Simulation summary

Task: estimate the DFT-LDA result for the (010) surface of Ti5NbIr6 (Immm) (10.5 Å film).
Answer: vacuum work function 4.06 eV